First-principles data

* YMgScS4 (space group Imma), n-type conduction: HSE06 + SOC thermoelectric power at 600 K and a carrier density of 1e+18 cm⁻³ -500 μV K⁻¹, thermoelectric power at 600 K and a carrier density of 1e+19 cm⁻³ -306 μV K⁻¹, thermoelectric power at 600 K and a carrier density of 1e+20 cm⁻³ -139 μV K⁻¹, thermoelectric power at 600 K and a carrier density of 1e+21 cm⁻³ -78 μV K⁻¹
* InTeI (space group P21/c): r2SCAN and r2SCAN+rVV10 electronic dielectric constant 6.27, ionic dielectric constant 4.09, optical index n 2.50, Δn 0.414, reflectance R (hν < Eg) 0.184, clamped-ion polarisability 17.8 Å³ per formula unit
* AlAs: r2SCAN specific heat at constant volume at 298 K 0.430 kJ/(kg K)
* Sr2P2S6 (space group P21/c), n-type conduction: r2SCAN + SOC thermoelectric power at 600 K and a carrier density of 1e+18 cm⁻³ -688 μV K⁻¹, thermoelectric power at 600 K and a carrier density of 1e+19 cm⁻³ -490 μV K⁻¹, thermoelectric power at 600 K and a carrier density of 1e+20 cm⁻³ -295 μV K⁻¹, thermoelectric power at 600 K and a carrier density of 1e+21 cm⁻³ -122 μV K⁻¹
* Ba2PtInO6 (space group R-3m), O 1s core level, reference: IrO2, in space group 136: r2SCAN core-electron binding energy (CEBE) measured from the Fermi level 527.78 eV, core-level shift -2.22 eV, initial-state core-level shift -2.44 eV, core-hole screening contribution to the binding energy shift 0.23 eV
* ZnInMoO4 (space group Imma), at T = 600 K: r2SCAN+U lattice thermal conductivity along the a axis 10 W m-1 K-1, b-direction phonon thermal conductivity kph 8.8 W m-1 K-1, c-axis lattice thermal conductivity 10 W m-1 K-1
* HfSeS (space group P21/m), at 600 K: r2SCAN+rVV10 median speed of the phonons responsible for heat conduction along the easiest heat-flow direction 2.2 km/s, median lifetime of phonons carrying heat along the best-conducting direction 8.3 ps
* Sr6Se5 (space group C2/m): r2SCAN and r2SCAN+rVV10 electronic dielectric constant 6.71, ionic dielectric constant 5.85, optical index n 2.59, Δn 0.016, reflectance R (hν < Eg) 0.196, clamped-ion polarisability 56.7 Å³ per formula unit
* Bi2ZnPtO6 (space group P21/c): r2SCAN average LO phonon energy 46 meV
* Sr2ScNbO6 (space group C2/m): r2SCAN (remark: has imaginary modes) min. phonon freq. (imag. as negative) -54 1/cm, ω_max 821 1/cm
* Ba2CaAl2As4 (space group C2/m), at T = 300 K: r2SCAN+rVV10 median vg (heat carriers, lowest-κ direction) 1.5 km/s, median lifetime of heat-carrying phonons along the direction of lowest thermal conductivity 15 ps
* wurtz-stannite Cu2CdSnS4: r2SCAN specific heat at constant volume at 298 K 0.377 kJ/(kg K)